First-principles data

Within evGW0, Ag2SiS3 (P21/c) is found to have a calculated bandgap of 2.79 eV. Lu6WO12 (R-3) was studied in HSE06, where its calculated bandgap equals 4.34 eV. Within HSE06, orthorhombic AgOF (#71) is found to have a calculated bandgap of 1.65 eV. Within HSE06, monoclinic Ba$_3$SbP (#14) is found to have a calculated bandgap of 1.30 eV.